ScGa2 (0 0 1) surface [#74], terminated by 2 Ga, with Sc beneath / r²SCAN / tensile surface stress averaged over directions: 1.0 N/m
CuAuF5 [P-1], (010) surface, ending in half a plane of Au over F / r²SCAN / moment within spheres of topmost atoms (Cu): 0.75 μB
Sr3Ga2P4 (1 1 0) surface [#15], GaP-terminated, with Sr beneath / r²SCAN / tensile surface stress averaged over directions: 0.9 N/m
CdZnSeS (10-12) surface [#156], terminated by a half-occupied layer of S, with Cd beneath, from the bulk band edges / HSE / ionization potential: 7.16 eV
Laves phase U2Fe3Ge [P63/mmc], (10-11) surface, ending in half a plane of Ge over UFe / r²SCAN / moment within spheres of topmost atoms (U): 2.68 μB
RbGeH [#11] / HSE / calculated layer band gap: 0.68 eV
LaCo5P3 [#63], neutral Va_Co center, site 4a at 0 0 0, Co-rich / r²SCAN / unrelaxed formation energy: 0.94 eV / change of net moment: -2.8 μB
LaMnTeO6 (0 1 1) surface [#15], terminated by 2 O, with 2 O and MnTe beneath, from the bulk band edges / r²SCAN+U / electron affinity: 4.54 eV